Computed values

Within r²SCAN, Fe6CoRhPt (10-11) (P-3m1, No. 164) is found to have a surface energy per unit area of 2.5 J/m^2.

γ-NaAlO2 (100) was studied in r²SCAN+rVV10, where its surface energy per unit area equals 1.4 J/m^2.

NbMn2AlC2 (20-21) (P6_3/mmc, No. 194) was studied in r²SCAN, where its surface energy per unit area equals 1.7 J/m^2.

BaIn2Sn2Sb2 (0001) (R-3m, No. 166) was studied in r²SCAN, where its surface energy per unit area equals 0.6 J/m^2.

The (051) surface of MoOs8Ir (Amm2) was studied in r²SCAN, where its surface energy per unit area equals 3.5 J/m^2.

Within r²SCAN+U, the (20-1) surface of Ba2Fe3O6(O2) (C2) is found to have a surface energy per unit area of 0.8 J/m^2.

Nb6Mn6ZnGaSi4 (102) (Pmm2, No. 25) was studied in r²SCAN, where its surface energy per unit area equals 2.0 J/m^2.

Within r²SCAN, Ca2Si (210) (P4/nmm, No. 129) (remark: may be polar) is found to have a surface energy per unit area of 0.8 J/m^2.

CuFe2SnC2O4F12 (110) (C2/c, No. 15) was studied in r²SCAN+rVV10 (remark: perhaps lowered by a distortion), where its surface energy per unit area equals 0.5 J/m^2.

Cu3O4 (11-1) (P2_1/c, No. 14) was studied in r²SCAN, where its surface energy per unit area equals 0.9 J/m^2.

K3Na2Hf3Ti4Te14 (0001) (P-3m1, No. 164) was studied in r²SCAN, where its surface energy per unit area equals 0.0 J/m^2.

The (211) surface of FeAg (P4/mmm) was studied in r²SCAN, where its surface energy per unit area equals 1.4 J/m^2.